{"compound": "amorphous InGaZnO4 with 6.9 OH per nm²", "system": "surface Zn atom (bonded to 3 O, and to Cl of the adsorbate; 0.9 Å below the adsorbate-free surface's top heavy atom) beside intact adsorbed TaCl5, coverage 0.86 per nm²", "method": "r2SCAN on r2SCAN+rVV10 geometries", "remark": "one small patch, and a learned potential made the glass; the surface is metastable, as it has a lower form; at best metastable, as a reacted form is lower; a bond of the surface opens", "Q_Bader of Zn (ground state) [e]": 1.28, "Bader charge on Zn in the core-hole state, including the charge of the hole [e]": 1.87}
{"compound": "zinc oxide", "system": "Zn(i)-N(O) pair, charge +1, atom: Zn with 4 O at 1.92 to 2.32 Å, 1 N at 2.03 Å and 5 Zn at 2.42 to 2.72 Å, part of the defect", "method": "DFT (r2SCAN)", "QTAIM atomic charge of Zn in the ground state [e]": 1.16, "Δq_Bader(Zn) relative to the pristine bulk [e]": -0.11}